amorphous InGaZnO4 (cooled at 270 K/ps), In atom (bonded to 4 O at 2.05 to 2.09 Å), defect-free, quenched sample 2
functional: r2SCAN meta-GGA
remark: such values missed their lab check, which had only other elements; a learned potential made the glass
quadrupole coupling constant C_Q of ¹¹⁵In: 271 MHz
ηQ: 0.49

amorphous In-Ga oxide (In:Ga = 3:1), In atom (with a share of the trapped electrons; neighbours O at 2.04, 2.10 and 2.13 Å; nearest metal Ga at 2.50 Å; 3.95 Å from the defect) at interstitial H (charge -1; as a hydroxyl; nearest metals Ga at 2.5 Å, Ga at 2.5 Å, In at 2.5 Å, In at 2.6 Å and In at 2.7 Å)
functional: LAK on r2SCAN geometries
remark: such values missed their lab check, which had only other elements; a learned potential made the glass; metals trap two of the electrons, and in HSE06 such forms are almost never as stable as charge +1
quadrupole coupling constant C_Q of ¹¹⁵In: 358 MHz
ηQ: 0.77

glassy In2O3, In atom (bonded to 6 O at 2.08 to 2.27 Å), pristine, quenched model 2
functional: HSE06 on r2SCAN geometries
remark: such values missed their lab check, which had only other elements; a learned potential made the glass
quadrupole coupling constant C_Q of ¹¹⁵In: 215 MHz

non-crystalline In-Ga oxide of metal composition In:Ga = 1:1, In atom (neighbours O at 2.00, 2.04, 2.23 and 2.39 Å; H at 1.81 Å; nearest metal Ga at 3.26 Å; 1.63 Å from the defect) at an O vacancy holding one H (charge -1; as H on metal; the missing O was bonded to 3 In; nearest metals In at 1.6 Å, In at 2.1 Å, Ga at 3.1 Å, In at 3.5 Å and In at 3.6 Å)
functional: HSE06 on r2SCAN geometries
remark: such values missed their lab check, which had only other elements; a learned potential made the glass; it may ionize in a larger cell; metals trap two of the electrons, and in HSE06 such forms are almost never as stable as charge +1
quadrupole coupling constant C_Q of ¹¹⁵In: 354 MHz
ηQ: 0.72

amorphous 10:1:1 indium-gallium-zinc oxide, In atom (neighbours O at 2.05, 2.05, 2.11, 2.28 and 2.31 Å; nearest metal Zn at 3.06 Å; 2.58 Å from the defect) at an O vacancy (charge +2; the missing O was bonded to 2 In and 1 Zn; nearest metals In at 2.1 Å, Zn at 2.2 Å, In at 2.6 Å, In at 3.3 Å and In at 3.4 Å)
functional: r2SCAN meta-GGA
remark: such values missed their lab check, which had only other elements; a learned potential made the glass
quadrupole coupling constant C_Q of ¹¹⁵In: 424 MHz
ηQ: 0.80

amorphous 5:1:3 indium-gallium-zinc oxide, In atom (neighbours O at 2.16, 2.18, 2.22, 2.23, 2.46 and 2.53 Å; H at 1.78 Å; nearest metal Zn at 2.97 Å; 1.78 Å from the defect) at interstitial H (charge -1; as H on metal; nearest metals In at 1.8 Å, In at 2.1 Å, Zn at 2.3 Å, In at 3.2 Å and In at 3.3 Å)
functional: r2SCAN meta-GGA
remark: such values missed their lab check, which had only other elements; a learned potential made the glass; usually not the lowest form at this charge; includes a lasting rearrangement of the glass
quadrupole coupling constant C_Q of ¹¹⁵In: -267 MHz
ηQ: 0.83

amorphous 1:1:2 indium-gallium-zinc oxide, In atom (bonded to 5 O at 2.05 to 2.18 Å), pristine, quenched model 2
functional: r2SCAN meta-GGA
remark: such values missed their lab check, which had only other elements; a learned potential made the glass
quadrupole coupling constant C_Q of ¹¹⁵In: 329 MHz
ηQ: 0.35

amorphous 4:2:3 indium-gallium-zinc oxide, In atom (bonded to 6 O; 2.65 Å from the defect) at an O vacancy holding one H (charge -1; as H on metal; the missing O was bonded to 1 In, 1 Ga and 1 Zn; nearest metals Ga at 1.4 Å, In at 1.8 Å, Zn at 2.2 Å, In at 3.2 Å and Zn at 3.3 Å)
functional: LAK on r2SCAN geometries
remark: such values missed their lab check, which had only other elements; a learned potential made the glass; it may ionize in a larger cell; metals trap two of the electrons, and in HSE06 such forms are almost never as stable as charge +1
quadrupole coupling constant C_Q of ¹¹⁵In: -133 MHz

amorphous 2:1:1 indium-gallium-zinc oxide, In atom (bonded to 5 O; 3.41 Å from the defect) at interstitial H (charge -1; as H on metal; nearest metals In at 1.7 Å, Zn at 2.3 Å, Ga at 3.0 Å, In at 3.4 Å and In at 3.4 Å)
functional: r2SCAN meta-GGA
remark: such values missed their lab check, which had only other elements; a learned potential made the glass; usually not the lowest form at this charge; the sign means little, as η is near 1
quadrupole coupling constant C_Q of ¹¹⁵In: -92 MHz
ηQ: 0.94

amorphous 2:2:1 indium-gallium-zinc oxide, In atom (bonded to 5 O at 2.04 to 2.53 Å), pristine, quenched model 6
functional: HSE06 on r2SCAN geometries
remark: such values missed their lab check, which had only other elements; a learned potential made the glass
quadrupole coupling constant C_Q of ¹¹⁵In: -234 MHz

amorphous 3:1:1 indium-gallium-zinc oxide, In atom (bonded to 5 O at 2.09 to 2.25 Å), pristine, quenched model 3
functional: r2SCAN with semicore states
remark: such values missed their lab check, which had only other elements; a learned potential made the glass
quadrupole coupling constant C_Q of ¹¹⁵In: -196 MHz

amorphous 5:1:6 indium-gallium-zinc oxide, In atom (bonded to 5 O; 3.09 Å from the defect) at interstitial H (charge +1; as a hydroxyl; nearest metals Zn at 2.4 Å, Zn at 2.4 Å, In at 2.5 Å, Zn at 2.8 Å and In at 2.9 Å)
functional: r2SCAN meta-GGA
remark: such values missed their lab check, which had only other elements; a learned potential made the glass; the sign means little, as η is near 1
quadrupole coupling constant C_Q of ¹¹⁵In: 139 MHz
ηQ: 0.96

amorphous In-Ga oxide (In:Ga = 1:2), In atom (bonded to 5 O; 2.18 Å from the defect) at an O vacancy (charge +2; the missing O was bonded to 4 In; nearest metals In at 2.0 Å, In at 2.2 Å, In at 2.5 Å, Ga at 3.2 Å and In at 3.5 Å)
functional: r2SCAN meta-GGA
remark: such values missed their lab check, which had only other elements; a learned potential made the glass; includes a lasting rearrangement of the glass
quadrupole coupling constant C_Q of ¹¹⁵In: -305 MHz
ηQ: 0.64

amorphous 4:1:1 indium-gallium-zinc oxide, In atom (bonded to 5 O; 3.55 Å from the defect) at interstitial H (charge -1; as a hydroxyl; nearest metals Zn at 2.5 Å, In at 2.8 Å, In at 2.8 Å, Ga at 3.0 Å and Ga at 3.1 Å)
functional: r2SCAN meta-GGA
remark: such values missed their lab check, which had only other elements; a learned potential made the glass; it may ionize in a larger cell; metals trap two of the electrons, and in HSE06 such forms are almost never as stable as charge +1
quadrupole coupling constant C_Q of ¹¹⁵In: -234 MHz
ηQ: 0.50